## SrCd2Al3 (P6/mmm)
MS2 results
remark: doubtful: it includes the strain energy of another functional's geometry
ΔEf: -0.12 eV/atom

## ScHfN (P3m1, trigonal)
r2SCAN-L results
ΔEf: -1.33 eV/atom

## Cd2ZnSeTe2 (Cm, monoclinic)
r²SCAN results
ΔEf: -0.63 eV/atom

## TiAlMoNi (Cmm2, orthorhombic)
LDA results
ΔEf: -0.35 eV/atom

## elpasolite Cs2NaInF6
GGA-PBEsol results
ΔEf: -2.76 eV/atom

## Sr2WMoO8 (I-4, tetragonal)
GGA-PBEsol results
ΔEf: -2.66 eV/atom

## Ag2Pt3Zn (P4/mmm, tetragonal)
r²SCAN results
ΔEf: -0.22 eV/atom

## LaAuMn2 (R3m, rhombohedral)
HSE results
remark: not the ground state
ΔEf: -0.25 eV/atom

## CaMn2Bi2 (P-3m1, trigonal)
HSE results
remark: not the ground state
ΔEf: -0.44 eV/atom

## Sr3CaSb4N4 (Cm, monoclinic)
HSE results
ΔEf: -0.47 eV/atom

## In3Al3N5As (P3m1, trigonal)
BEEF-vdW results
remark: doubtful: it includes the strain energy of another functional's geometry
ΔEf: -0.40 eV/atom

## Cs3KRb2Au3F3 (Cm)
PET-MAD-S 1.6 (machine-learned potential) results
ΔEf: -1.54 eV/atom

## Sc2RuMg2 (I4/mmm)
GGA-PBEsol results
ΔEf: -0.31 eV/atom

## Ti2Pt2GeSi (R3m, rhombohedral)
GGA-PBEsol results
ΔEf: -0.94 eV/atom

## Ge3Si2C (P3m1, trigonal)
SCAN results
remark: doubtful: it includes the strain energy of another functional's geometry
ΔEf: 0.34 eV/atom

## ZrMo2B2 (I4/mmm, tetragonal)
SevenNet-0 (machine-learned potential) results
ΔEf: -0.45 eV/atom